Simulation summary

Task: estimate the r2SCAN+rVV10, averaged at 300 K result for Cl₆IrTl₃ (P2₁/c).
Answer: average hole effective mass 2.29 mₑ